Within r2SCAN+rVV10, a C atom (bonded to 2 H, C and Zn) of intact adsorbed ZnEt2 on hydroxylated monoclinic ZrO2(-111) surface (4.5 bridging OH/nm²) (at a coverage of 0.75/nm²) (remark: a bond of the surface opens) is found to have a bond length C-H of 1.10 Å, a bond length C-C of 1.53 Å, a bond length C-Zn of 1.99 Å and a height above the adsorbate-free surface's top heavy atom of 1.5 Å.

A complex of a lithium-on-gallium substitution and a tin-on-gallium substitution (Li_Ga–Sn_Ga) in beta-Ga2O3 (No. 12) (charge 0, spin 1/2, on the Ga site with 6 O at a mean 2.00 Å and the Ga site with 6 O at a mean 2.00 Å, about C1 symmetry, nucleus: O with 2 Ga at 1.80 Å and 1 Li at 1.97 Å, 2.91 Å from the atom with the most spin) was studied in PBEsol on HSE06 geometries, where its isotropic ¹⁷O hyperfine coupling a equals -9.11 MHz, its axial ¹⁷O hyperfine coupling b (A∥ = a + 2b) equals -20.1 MHz, its quadrupole coupling eQVzz/h of ¹⁷O equals 3.85 MHz and its net spin on the atom (in its Voronoi cell) equals 0.132 electrons.

An H atom (neighbours Zn at 1.85 Å (which has 3 O), In at 1.95 Å (5 O), Zn at 1.99 Å (3 O); nearest O at 2.56 and 2.62 Å) at an O vacancy holding one H (charge -1; as H on metal; the missing O was bonded to 2 In and 2 Zn; nearest metals Zn at 1.7 Å, Zn at 2.0 Å, In at 2.1 Å, In at 2.1 Å and In at 3.1 Å) in amorphous In-Ga-Zn-O (In:Ga:Zn = 1:1:2) was studied in LAK on r2SCAN geometries (remark: such values missed their lab check, which had only other elements; a learned potential made the glass; it may ionize in a larger cell; metals trap two of the electrons, and in HSE06 such forms are almost never as stable as charge +1), where its quadrupole coupling C_Q of ²H equals -0.032 MHz and its field-gradient asymmetry η equals 0.37.

Within r²SCAN, an O atom (bonded to 4 In; 3.21 Å from the defect) at interstitial H (charge -1; as H on metal; nearest metals In at 1.7 Å, In at 2.1 Å, In at 2.9 Å, Ga at 3.0 Å and In at 3.6 Å) in a-InGaO (In:Ga = 3:1) (remark: such values missed their lab check; a learned potential made the glass; usually not the lowest form at this charge; includes a lasting rearrangement of the glass) is found to have a quadrupole coupling C_Q of ¹⁷O of -2.10 MHz and a field-gradient asymmetry η of 0.38.

Sr on Hf's site next to Ti on Hf's site in HfZrO4 (Pc) (an ordered alloy, in its lowest form at each charge) was studied in r²SCAN (remark: the pair may not be bound; its two charges lie on unlike sites or axes; not checked against measurements), where its transition level above valence band (-3/-4) equals 4.47 eV, its pressure coefficient of the transition level's height above the valence band (-3/-4) equals 25 meV/GPa and its pressure coefficient of the transition level's depth below the conduction band (-3/-4) equals -12 meV/GPa.

The reaction Si-H + H2S → Si-SH + H2 of one molecule with one Si-H bond in hydrogenated amorphous silicon carbide (SiC:H) with 42% H (modelled as Si40C44H60) (at one 1.51 Å bond picked as typical, with the attacked Si bonded to 1 H and 3 C, and the leaving H to 1 Si) was studied in PBE0-D3(BJ) on r2SCAN+rVV10 geometries (remark: not checked against measurements; the glass is a bond-switching model), where its energy of the molecule beside the bond before it reacts (relative to the free gas and the empty glass) equals -0.04 eV.

Within G0W0@ωB97X-D3(BJ)//ωB97X-D3(BJ), gaseous IrFCl (name: chlorofluoroiridium) (remark: not checked against measurements) is found to have a binding energy of occupied level 13 (counted from the highest, with levels of like energy grouped) of 17.2 eV, a binding energy of occupied level 14 (counted from the highest, with levels of like energy grouped) of 25.7 eV and a binding energy of occupied level 15 (counted from the highest, with levels of like energy grouped) of 35.9 eV.

Within r2SCAN+rVV10, a gain peak (mostly the umbrella of CH3 bonded to C) in the infrared difference spectrum (after less before, reacting groups only, field normal to the surface, 20 cm-1 line width) of the step N-H* + Mo(NtBu)2(NMe2)2 → N-Mo(NtBu)2(NMe2)* + HNMe2 on β-Si3N4(0001) covered with NH2 (6.0 nm⁻²) and NH (6.0 nm⁻²) (cell area 1.5 nm²) (remark: such values missed their lab check in r2SCAN+rVV10; the product may have lower forms) is found to have a harmonic wavenumber of 1368 cm-1.

Within ωB97M-V/SMD//B3LYP-D4, the aqueous oxidation of the Si-Si bond of Si(OH)3-Si(SiH3)3 (a cluster model of silicon) by peracetic acid (3 further explicit waters, etchant at 1 mol/L, multistep oxidation) (remark: this method missed its lab check) is found to have an electronic energy of the reactant complex relative to the separated reactants of -55.7 kJ/mol, an electronic energy of the first transition state relative to the separated reactants (Si-O forms and H transfer) of 3.9 kJ/mol, an electronic energy of the first intermediate relative to the separated reactants (adduct) of -13.4 kJ/mol, an electronic energy of the second transition state relative to the separated reactants (H transfer) of -11.8 kJ/mol, an electronic energy of the second intermediate relative to the separated reactants (adduct) of -26.1 kJ/mol and an electronic energy of the third transition state relative to the separated reactants (Si-O forms, Si-Si breaks, O-O breaks and H transfer) of 2.5 kJ/mol.

An In atom (bonded to 5 O; 2.73 Å from the defect) at interstitial H (charge +1; as a hydroxyl; nearest metals Zn at 2.5 Å, Ga at 2.5 Å, Zn at 2.5 Å, In at 2.7 Å and In at 2.7 Å) in amorphous In-Ga-Zn-O (In:Ga:Zn = 2:1:2) was studied in r²SCAN (remark: not checked against measurements; a learned potential made the glass; includes a lasting rearrangement of the glass; without the cell's charged background, about 0.2 eV higher per unit of positive charge; with the core hole its sign may differ), where its initial-state In 1s binding-energy shift (relative to its element's mean in the defect-free film) equals -0.08 eV and its initial-state In 1s binding-energy shift (relative to the same atom without the defect) equals 0.07 eV.

the gas-phase dissociative ionization e⁻ + Mg(OEt)2 → Mg(OEt)⁺ + OEt + 2 e⁻ was studied in CCSD(T)//ωB97X-D3(BJ) (remark: not checked against measurements; a structure keeps a stray imaginary mode), where its thermochemical threshold energy at 0 K equals 11.44 eV.

Within r²SCAN, heavily I-doped ZnO (P6₃mc) at a doping level of 5.9×10²⁰ cm⁻³ (1.39% of O replaced) (periodically repeated neutral dopants, lattice constants fixed at the undoped r2SCAN values, no SOC) (remark: not checked against measurements) is found to have a dopant scattering potential for electrons (rms matrix element times cell volume, between states 0.40 Å⁻¹ apart and 0.54 eV from the band edge) of 75 eV Å³.

monoclinic (P21/c) Hf0.5Zr0.5O2 with Ho on 12.5% of the cation sites and compensating vacancies on 3.12% of the O sites (stress-free, one quasi-random Hf14Zr14Ho4O62 cell) was studied in GGA-PBEsol (remark: not checked against measurements), where its mean optical permittivity equals 4.97.

Within r2SCAN on PBEsol geometries, substitutional Os on the Pt site at the 1/2⟨110⟩ 60° dislocation in Pt (No. 225) (slip vector 1/2⟨110⟩ on (111), line sense along ⟨110⟩, one defect per 8.3 Å of dislocation length) (remark: this method missed its lab check in other metals; only the best place tried, as it's hardly bound or is repelled) is found to have a binding energy to the dislocation (positive if they attract) of -0.01 eV.

the reaction H2O* + F* → HF* + OH* on Al/Cu-terminated η2-CuAl(001) (axes b < c < a) was studied in harmonic transition-state theory on optB88-vdW//rev-vdW-DF2 (remark: the same calculation in rev-vdW-DF2 missed its lab check on barriers), where its log10 of the backward rate constant in s⁻¹ (300 °C, per site at unit coverages) equals 11.7.

a ferroelectric o-phase (Pca21) Hf0.5Zr0.5O2 (001) layer between two grounded W (110) contacts (8 cation planes thick, ordered alloy, bcc W strained to fit the film, abrupt single-domain model, polarization counted from cubic fluorite, with Sr in place of all the outermost cations and 1 O removed for each outermost cation at its top interface) was studied in LDA on r2SCAN+rVV10 geometries (remark: not checked against measurements; an energy is sensitive to the k-mesh), where its energy difference between the polarities (polarized up minus down) equals -0.02 J/m².